## CuMn2S4 (Fd-3m)
r²SCAN results
remark: metallic, and in good metals electrons carry most of the heat
B/G: 2.76
longitudinal acoustic velocity: 5.60 km s⁻¹
transverse speed of sound: 2.77 km s⁻¹
vm: 3.11 km s⁻¹
TD: 358 K
κ_min: 0.93 W/mK

## AgInP2Se6 (P-31c)
r2SCAN+rVV10 results
electron DOS mass mde: 0.22 mₑ
Nc at 300 K: 2.6e+18 per cm³
energy separation between the two lowest conduction bands: 0.74 eV
hole effective mass: 1.5 mₑ
mdh*: 4.8 mₑ
valence-band effective DOS at 300 K: 2.6e+20 per cm³

## spinel LiCrGeO4 (Imma)
r2SCAN+U results
mean Bader effective charge QB of Li: 0.90 e
mean Bader effective charge QB of Cr: 1.85 e
mean Bader effective charge QB of Ge: 2.48 e
mean Bader effective charge QB of O: -1.31 e

## ScPtZn2 (Fm-3m)
r²SCAN results
Sc 3d orbital occupancy per atom: 2.3
occupied Sc 3d band center relative to the Fermi level: -2.14 eV
Pt 5d orbital occupancy per atom: 9.2
occupied Pt 5d band center relative to the Fermi level: -3.43 eV
Zn 3d orbital occupancy per atom: 9.9
occupied Zn 3d band center relative to the Fermi level: -7.41 eV